Sn<sub>3</sub>GaPd<sub>4</sub>La<sub>2</sub> (P-4m2, tetragonal) was studied in r²SCAN, where its permittivity at 633 nm (ε1) equals -5.9 and its permittivity at 633 nm (ε2) equals 13.
Ni<sub>4</sub>CuLa<sub>5</sub>Sr<sub>5</sub>O<sub>20</sub> (P1, triclinic) was studied in r²SCAN+U, where its volume equals 13.1 Å³ per atom.